Within DFT (LDA), Ge4SSe3 (Pm) (at 8 GPa) is found to have a cell volume per atom of 18 Å3/atom. lanthanum orthoantimonate (Cmc2_1) was studied in DFT (LDA), where its cell volume per atom equals 13 Å3/atom.